Simulation summary

DFT-PBEsol gives Ag2AuCuIn12 in Pmm2, orthorhombic (under biaxial strain of +1.6% in the (100) plane, other dimensions fixed) a density of states within about 0.4 eV of the Fermi energy of 0.365 states/eV per atom and an average in-plane stress (tensile positive) of 1.676 GPa.

DFT-PBE predicts that MoNb3O8 in Cm (at 6 GPa) has a density of states within about 0.4 eV of the Fermi energy of 0.237 states/eV per atom.

WC predicts that C2NbSi in P3m1, trigonal (P3m1 ordering, 38% unlike pairs) has a density of states within about 0.4 eV of the Fermi energy of 0.399 states/eV per atom.

revPBE predicts that Ba3O9TaTi2 in P4/mmm, tetragonal (-4.5% [100] uniaxial strain) (remark: doubtful) has a density of states within about 0.4 eV of the Fermi energy of 0.192 states/eV per atom.

GFN1-xTB (tight binding) gives AlB5P6 in Amm2, orthorhombic (at 4 GPa) a density of states within about 0.4 eV of the Fermi energy of 0.102 states/eV per atom.

DFT-PBEsol gives Y-123 (Ba2Cu3O7Y) (under +0.75% shear between [010] and [100]) a density of states within about 0.4 eV of the Fermi energy of 0.313 states/eV per atom, a strain energy Es of 0.213 meV/atom and a shearing stress of 0.675 GPa.

rev-vdW-DF2 gives MoTe2 in P21/m (+1% uniaxial strain along [010]) a density of states within about 0.4 eV of the Fermi energy of 0.387 states/eV per atom, a strain energy Es of 0.576 meV/atom and a uniaxial stress σ (positive in tension) of 0.882 GPa.

optB88-vdW gives N3Ta2Zr in C2/m, monoclinic (at 2.5 GPa) a density of states within about 0.4 eV of the Fermi energy of 0.386 states/eV per atom.

DFT-PBEsol predicts that NbO8Ti3 in Immm, orthorhombic (under biaxial strain of -1.5% in the (001) plane) (remark: doubtful: the average over energy may be far from the value at the Fermi level itself, and can even change the other way) has a density of states within about 0.4 eV of the Fermi energy of 0.341 states/eV per atom.

DFT-PBE gives ordered Sn1.5Ge0.5C in P3m1, trigonal (at 6 GPa) a density of states within about 0.4 eV of the Fermi energy of 0.189 states/eV per atom.

DFT (LDA) gives Nb3SnS8 in R3m a density of states within about 0.4 eV of the Fermi energy of 0.540 states/eV per atom.

LAK gives Mn4Ir3RhSi4 in Pm (-2.4% uniaxial strain along [010]) a density of states within about 0.4 eV of the Fermi energy of 0.283 states/eV per atom, a spin polarization near EF of -6.31 % and a maximum local spin moment of 3.826 Bohr magnetons.

DFT (LDA) predicts that Ti5Ge3 in P63/mcm (+2% biaxial strain in the (0001) plane) has a density of states within about 0.4 eV of the Fermi energy of 0.735 states/eV per atom.

DFT-PBE gives CuGaSi in P-43m, cubic a density of states within about 0.4 eV of the Fermi energy of 0.280 states/eV per atom.

DFT-r2SCAN predicts that Co4RuSi10 in Immm, orthorhombic (under biaxial strain of -0.75% in the (001) plane) has a density of states within about 0.4 eV of the Fermi energy of 0.386 states/eV per atom.

DFT-r2SCAN gives Al2AsN in P3m1, trigonal (at 2 GPa) a density of states within about 0.4 eV of the Fermi energy of 0.214 states/eV per atom.

DFT (LDA) predicts that MoN2Nb in P3m1, trigonal has a density of states within about 0.4 eV of the Fermi energy of 0.391 states/eV per atom.

DFT (LDA) gives O3TlV in R3m, rhombohedral (lattice fixed to that of TlNiO3) a density of states within about 0.4 eV of the Fermi energy of 0.368 states/eV per atom.

DFT (LDA) gives MnV in Pm-3m, cubic a density of states within about 0.4 eV of the Fermi energy of 0.512 states/eV per atom.

DFT-PBEsol predicts that BaPb3 in R-3m, rhombohedral has a density of states within about 0.4 eV of the Fermi energy of 0.508 states/eV per atom.

DFT-r2SCAN predicts that ordered NiGe0.125Si0.875 in Cm, monoclinic (under biaxial strain of +0.8% in the (001) plane) has a density of states within about 0.4 eV of the Fermi energy of 0.283 states/eV per atom and an average in-plane stress (tensile positive) of 1.912 GPa.

GFN1-xTB (tight binding) predicts that SnPt3Se8 in C2/m (+2% biaxial strain in the (100) plane) has a density of states within about 0.4 eV of the Fermi energy of 0.350 states/eV per atom.

DFT-PBEsol predicts that Nb3Te4 in P6_3/m, hexagonal (under biaxial strain of +1.5% in the (0001) plane) has a density of states within about 0.4 eV of the Fermi energy of 0.432 states/eV per atom.

PW91 gives Cr7MoN8 in Cm, monoclinic (under biaxial strain of +1.5% in the (001) plane) (remark: doubtful) a density of states within about 0.4 eV of the Fermi energy of 0.628 states/eV per atom.